[Ru(C₃H₄N₂)₂(H₂O)₄]³⁺ dissolved in water, octahedral, doublet, ligand bound by 2 ring N, protonated at ring N ×2; ligand, in any protonation state: imidazole by B3LYP-D4/C-PCM with no outer waters => ruthenium–ring nitrogen bond length 2.006 Å, shortest Ru–OH2 bond length 2.092 Å, Ru–H2O bond length (max) 2.103 Å